Simulation summary

Compound & Case & Functional & Distance from the Pb atom to its nearest neighbour, Te (charge +1) [Å] & Displacement of the Pb atom from the lattice site (charge +1) [Å] & Distance from the Pb atom to its nearest neighbour, Te (charge 0) [Å] & Displacement of the Pb atom from the lattice site (charge 0) [Å] & Distance from the Pb atom to its nearest neighbour, Te (charge -1) [Å] & Displacement of the Pb atom from the lattice site (charge -1) [Å] \\
\hline
2H-molybdenum ditelluride & $\mathrm{Pb_{Mo}}$ & r2SCAN+rVV10 & 2.93 & 0.11 & 2.92 & 0.14 & 2.92 & 0.18 \\